{"formula": "hexagonal Al3CuGe2Tb3", "sg": "P-62m, hexagonal", "xc": "r2SCAN", "spectral reflectance R(λ) at 450 nm [%]": 56, "spectral reflectance R(λ) at 550 nm [%]": 51, "spectral reflectance R(λ) at 633 nm [%]": 56, "spectral reflectance R(λ) at 650 nm [%]": 56}
{"formula": "monoclinic C4H5DyN2O7S", "sg": "P21/c, monoclinic", "xc": "r²SCAN+rVV10", "effective mass of electrons [m₀]": 12.00}